Computed values

Task: estimate the r2SCAN+rVV10 result for Rb₃NaAu₂Bi₂ (#6).
Answer: average volume per atom 35.2 Å³ per atom

Task: estimate the r²SCAN result for NiIr₅ (#65).
Answer: g(EF) 1.00 per eV per atom

Task: estimate the r2SCAN+rVV10 result for Bi₂AlS₄Br (#12).
Answer: Al–S nearest-neighbor distance 2.39 Å, Bi–S nearest-neighbor distance 2.65 Å and Bi–Br nearest-neighbor distance 3.18 Å

Task: estimate the r²SCAN result for ScPdAl₃ (#62).
Answer: B0 104 GPa

Task: estimate the r²SCAN result for CaCu2In3 (P6/mmm).
Answer: formation enthalpy -0.20 eV/atom

Q: What does HSE give for Sr3CaHf4O12 (Pm)?
A: The theoretical band-gap energy is 5.91 eV.

Q: What does r²SCAN give for La₂PdO₅ (#87) (remark: metallic, and in good metals electrons carry most of the heat)?
A: The bulk/shear modulus ratio is 2.39, the longitudinal sound velocity is 5.58 km/s, the transverse sound velocity is 2.89 km/s, the Debye-averaged speed of sound is 3.24 km/s, the θD is 390 K and the lower limit of lattice thermal conductivity is 1.0 W/(m·K).

Q: What does r²SCAN give for YMg₃Cu₂ (#194) (remark: metallic, and in good metals electrons carry most of the heat)?
A: The bulk/shear modulus ratio is 2.30, the longitudinal sound velocity is 4.82 km/s, the transverse sound velocity is 2.53 km/s, the Debye-averaged speed of sound is 2.83 km/s, the θD is 313 K and the lower limit of lattice thermal conductivity is 0.76 W/(m·K).

Task: estimate the r²SCAN result for Ba2NiZn4 (I4/mmm).
Answer: unscreened plasma frequency 2.52 eV, r.m.s. Fermi speed 2.98 ×10⁵ m/s, figure of merit ρ0λ 25.8 ×10⁻¹⁶ Ω m², ωp,min 2.35 eV, maximum plasma frequency 2.85 eV and resistivity–mean free path product along the best axis 19.9 ×10⁻¹⁶ Ω m²

Task: estimate the HSE result for Sr2Eu2As2O (I4/mmm).
Answer: theoretical smallest direct gap 0.64 eV

Q: What does r2SCAN+rVV10 give for Cs₂NaAsBr₆ (#225)?
A: The average volume per atom is 33.2 Å³ per atom.

Q: What does r2SCAN+rVV10 give for LiSrIn₂Br₅ (#36)?
A: The formation enthalpy is -1.49 eV/atom.

Q: What does HSE give for Fr₂TlSbBr₆ (#225)?
A: The theoretical smallest direct gap is 1.33 eV, the theoretical energy gap including spin-orbit interaction is 0.70 eV and the theoretical lowest direct energy gap with spin–orbit effects is 0.70 eV.

Q: What does r2SCAN+rVV10 give for Ba₂PtAgN (#123)?
A: The theoretical energy gap including spin-orbit interaction is 0.00 eV.

Task: estimate the r²SCAN result for La₅Ru₂Zn (#140).
Answer: average volume per atom 27.8 Å³ per atom

Q: What does r2SCAN shifted to the HSE06 gap give for Ba2RuF8 (C2/m)?
A: The threshold energy for direct absorption of 1 per micrometer is 4.16 eV, the theoretical absorption onset relative to the band gap is 1.31 eV, the threshold energy for direct absorption of 10 per micrometer is 6.47 eV, the direct absorption coefficient at 589 nm is 0.00 per μm and the ideal solar conversion efficiency of a 0.5 micron thick PV cell without phonon-assisted absorption is 0.1 %.